Formula, Case, Method, Remark, "O 1s core-level binding energy (CLBE, from the surface's pre-adsorption vacuum level, aligned to one measured peak) [eV]", O 1s CLS relative to the substrate component [eV]
α-cristobalite SiO2(101) with a surface OCH3 density of 4.9 nm⁻², "surface O atom (bonded to Si, and to Si of the adsorbate; 0.8 Å below the adsorbate-free surface's top heavy atom) beside reacted SiCl4 (split into Cl3Si (on O) and CH3Cl (with CH3 from the slab, with no bond to the surface)), coverage 0.61 per nm²", HSE06 ΔSCF on r²SCAN+rVV10 geometries, "its lab check passed, but had no case like this; other products may be lower", 537.39, 0.59